First-principles data

Calculations on the gas-phase oxidative addition W(CO)5 + GeH4 → WH(GeH3)(CO)5 with ωB97X-D3(BJ) (remark: a species has a lower, rearranged form) yield a reaction entropy at 298 K and 1 bar of -127.3 J/(mol K) and a zero-point contribution to the reaction enthalpy of 2.2 kJ/mol.
With ωB97X-D3(BJ), we obtain for the gas-phase abstraction reaction between Rh(Me-amd)(CO)2 and OH producing Rh(CH3NC(CH3)NCH2)(CO)2 plus H2O (Me-amd: N,N'-dimethylacetamidinate) a reaction entropy at 298 K and 1 bar of -1.3 J/(mol K).
With ωB97X-D3(BJ), we obtain for the gas-phase abstraction W((CH3)3CN)2(N(CH3)2)2 + OH → W(CH3C(CH2)(CH3)N)((CH3)3CN)(N(CH3)2)2 + H2O a reaction entropy at 298 K and 1 bar of 22.4 J/(mol K) and a zero-point contribution to the reaction enthalpy of -5.3 kJ/mol.
Calculations on the reaction VCl4(g) + SiHCl3(g) → V(SiCl3)Cl3(g) + HCl(g) with ωB97X-D3(BJ) yield a reaction entropy at 298 K and 1 bar of -9.6 J/(mol K) and a zero-point contribution to the reaction enthalpy of -7.2 kJ/mol.
Calculations on the oxidative addition Rh(acac)(g) + GeH4(g) → RhH(GeH3)(acac)(g) (acac: acetylacetonate) with ωB97X-D3(BJ) (remark: a ground state's spin is unsure; a species has a lower, rearranged form; the bond is only partly broken in the product) yield a reaction entropy at 298 K and 1 bar of -151.7 J/(mol K) and a zero-point contribution to the reaction enthalpy of 8.5 kJ/mol.
With ωB97X-D3(BJ), we obtain for the vapor-phase conversion of TiBr4 to Ti(CH3CH(CH3)O)Br3 by protonolysis with CH3CH(CH3)OH (byproduct HBr) a reaction entropy at 298 K and 1 bar of -11.7 J/(mol K).
With ωB97X-D3(BJ), we obtain for the gas-phase abstraction W((CH3)3CN)2(N(CH3)2)2 + CH3 → W(CH3C(CH2)(CH3)N)((CH3)3CN)(N(CH3)2)2 + CH4 a reaction entropy at 298 K and 1 bar of 8.1 J/(mol K) and a zero-point contribution to the reaction enthalpy of 1.0 kJ/mol.
Calculations on the gas-phase ligand exchange WH3Cl3 + AlH3 → WH4Cl2 + AlH2Cl with ωB97X-D3(BJ) yield a reaction entropy at 298 K and 1 bar of 25.3 J/(mol K) and a zero-point contribution to the reaction enthalpy of 4.5 kJ/mol.
With PBE0-D3(BJ), we obtain for the gas-phase reaction HfCpMe3 → HfCpMe2 + Me (remark: not checked against measurements) a reaction entropy at 298 K and 1 bar of 158 J/(mol K).
Calculations on the gas-phase ligand-exchange reaction TaBr5 + GeH4 → TaHBr4 + GeH3Br with ωB97X-D3(BJ) yield a reaction entropy at 298 K and 1 bar of 29.7 J/(mol K) and a zero-point contribution to the reaction enthalpy of 3.7 kJ/mol.
With ωB97X-D3(BJ), we obtain for the gas-phase allyl/hydride exchange between CpMo(CO)2(C3H5) and SiH2Cl2, forming CpMo(CO)2H and SiHCl2CH2CHCH2 a reaction entropy at 298 K and 1 bar of 42.1 J/(mol K) and a zero-point contribution to the reaction enthalpy of -6.7 kJ/mol.
Calculations on Cu(Me-amd)(g) + CH3(g) → Cu(CH3NC(CH2)NCH3)(g) + CH4(g) (Me-amd: N,N'-dimethylacetamidinate) with ωB97X-D3(BJ) yield a reaction entropy at 298 K and 1 bar of -14.4 J/(mol K) and a zero-point contribution to the reaction enthalpy of 3.6 kJ/mol.
With ωB97X-D3(BJ), we obtain for the gas-phase protolysis MoBr4 + (CH3)3CNH2 → Mo((CH3)3CNH)Br3 + HBr a reaction entropy at 298 K and 1 bar of -8.7 J/(mol K) and a zero-point contribution to the reaction enthalpy of -13.4 kJ/mol.
Calculations on the gas-phase ligand exchange Ru(CH2CHCH2)2(cod) + AlCl3 → Ru(CH2CHCH2)(cod)Cl + Al(CH2CHCH2)Cl2 (cod: 1,5-cyclooctadiene) with ωB97X-D3(BJ) yield a reaction entropy at 298 K and 1 bar of 61.5 J/(mol K) and a zero-point contribution to the reaction enthalpy of -8.0 kJ/mol.
Calculations on the gas-phase protolysis Ti(OH)2F2 + H2O → Ti(OH)3F + HF with ωB97X-D3(BJ) yield a reaction entropy at 298 K and 1 bar of -20.6 J/(mol K) and a zero-point contribution to the reaction enthalpy of -2.7 kJ/mol.
With ωB97X-D3(BJ), we obtain for the gas-phase protolysis Al(CH3CH(CH3)O)(CH3)I + HI → Al(CH3CH(CH3)O)I2 + CH4 a reaction entropy at 298 K and 1 bar of -15.2 J/(mol K) and a zero-point contribution to the reaction enthalpy of 12.2 kJ/mol.